First-principles data

amorphous ZnSnO<sub>3</sub> network, reaction Zn-O + NH3 → Zn-NH2 + H-O of one molecule with one Zn-O bond, at one 2.01 Å bond picked for a low transition state, with the attacked Zn bonded to 4 O, and the leaving O to 2 Sn and 1 Zn at angles of 98° and 132° to the bond, with the molecule beside it, before it reacts by r²SCAN+rVV10 (remark: a learned potential made the glass; other bonds change too) -> Bader charge on the attacked Zn atom 1.30 e, Bader charge of the leaving oxygen -1.29 e, q<sub>Bader</sub>(N of the molecule) -1.31 e, Bader charge q(H) of the transferred atom 0.47 e